Simulation summary

A (0001) slab of indium gold oxide InAu₃O₂ (R3̄m) (13.5 Å slab) was studied in PBEsol, where its work function equals 4.57 eV.